Ge2 Se1 Sn1 Te2 (0 1 0) surface (Cm, no. 8), film thickness 6.3 Å by DFT (PBEsol) -> surface energy 0.42 J/m2
In1 P3 Sb2 (11-20) surface (P-6m2, no. 187), film thickness 6.9 Å by PET-MAD-S 1.6 (machine-learned potential) -> surface energy 0.13 J/m2
IrO2 (P42/mnm), (001) surface, 6.3 Å film by DFT (PBE) (remark: doubtful: it includes the strain energy of another functional's geometry) -> surface energy 2.24 J/m2
ordered Ge0.5Sn0.5S0.5Se0.5 (11-20) surface (R3m, no. 160), film thickness 4.0 Å by PET-MAD-S 1.6 (machine-learned potential) -> surface energy 0.22 J/m2
Al3 Cu2 (0001) surface (P-3m1, no. 164), film thickness 15.0 Å by EAM (force field) -> surface energy 0.99 J/m2
ordered Ta0.5Nb0.5Sb (0 1 0) surface (Imm2, no. 44), film thickness 11.1 Å by PET-OMAD-S (machine-learned potential) -> surface energy 1.83 J/m2
ordered W0.5Mo0.5N (11-20) surface (P3m1, no. 156), film thickness 4.4 Å by DFT (PBEsol) -> surface energy 1.63 J/m2
ordered Sn0.5Si0.5O2 (0 1 0) surface (Cmmm, no. 65), film thickness 6.4 Å by PBE+D3 -> surface energy 1.20 J/m2
Rh3 Te4 (0 0 1) surface (C2/m, no. 12), film thickness 17.8 Å by CHGNet 0.3.0 (machine-learned potential) -> surface energy 0.49 J/m2
L12 PtAu3 (1 1 1) surface (Pm-3m, no. 221), film thickness 4.7 Å by EAM (force field) -> surface energy 0.53 J/m2
RuIrSi2 (P4/mmm), (110) surface, 14.8 Å film by r2SCAN meta-GGA -> surface energy 0.57 J/m2
ZrTaB2 (R-3m), (10-10) surface, 4.8 Å film by DFT (PBE) -> surface energy 2.80 J/m2